ordered Hf0.25Zr0.75S2 [P2/m], free-standing 2D crystal, number of layers: 2 by MACE-MPA-0+D3(BJ) (machine-learned potential) => cleavage energy 0.41 J/m²